Within ωB97M-V//ωB97X-D3(BJ), SnCl₄⁺ formation via neutral loss of H₂O from SnCl₄(OH₂)⁺ in the gas phase (remark: not checked against measurements) is found to have a dissociation energy at 0 K of 1.25 eV.

an excess Ga atom in non-crystalline Al₂O₃ (Fermi energy at midgap) was studied in r2SCAN (remark: not checked against measurements; a learned potential made the glass), where its most stable charge state equals 1 e.

the reaction NH* + O* → OH* + N* on N-terminated ε-TaN(10-11) was studied in r2SCAN+rVV10//rev-vdW-DF2 (remark: the same calculation in rev-vdW-DF2 missed its lab check; a much lower path may exist), where its activation energy relative to the separately adsorbed reactants equals 2.16 eV.

Within r2SCAN + transition-state theory, H interstitial in amorphous In-Zn-O (In:Zn = 1:2) (156-atom model no. 2) (remark: a learned potential made the glass; not checked against measurements) is found to have a proton diffusivity relative to that of the deuteron at 100 °C of 2.7, a proton diffusivity relative to that of the deuteron at 200 °C of 2.1, a proton diffusivity relative to that of the deuteron at 300 °C of 1.9 and a proton diffusivity relative to that of the deuteron at 400 °C of 1.7.

Within r2SCAN, orthorhombic LuNiC₂ (Amm2, orthorhombic) (remark: not checked against measurements; the lattice has imaginary phonons at 295 K in one or more functionals) is found to have a ρλ along the a axis at constant λ of 9.93 ×10⁻¹⁶ Ω m², a ρ₀λ product along b (constant mean free path approximation) of 36.9 ×10⁻¹⁶ Ω m², a ρ₀λ product along c (constant mean free path approximation) of 67.9 ×10⁻¹⁶ Ω m² and a directionally averaged resistivity–mean free path product, constant-λ approximation of 21.1 ×10⁻¹⁶ Ω m².

the gas-phase reaction CH3CH(CH3)OH → CH3CHOH + CH3 was studied in r2SCAN+rVV10//PBE0-D3(BJ) (remark: not checked against measurements), where its reaction enthalpy Δ_rH at T = 298 K equals 326.1 kJ/mol.

One Xe atom in sp²-bonded amorphous phase of BN (most stable site in a single supercell, center 3.22 Å from the nearest unperturbed host atom, shortest guest–host distance d(Xe–B) = 3.23 Å, static) was studied in r2SCAN+rVV10 (remark: the glass is a bond-switching model), where its highest harmonic frequency of the guest (host atoms fixed) equals 80 cm^-1, its 2nd highest harmonic frequency of the guest (host atoms fixed) equals 40 cm^-1 and its 3rd highest harmonic normal-mode frequency of the gas species with the glass network fixed equals 40 cm^-1.

Within rev-vdW-DF2 on r2SCAN+rVV10 geometries, Ir adatom on free-standing graphene with a 21.8° tilt grain boundary of pentagon-heptagon pairs (remark: not checked against measurements) is found to have a through-plane migration barrier across the sheet from the landing site of 3.58 eV.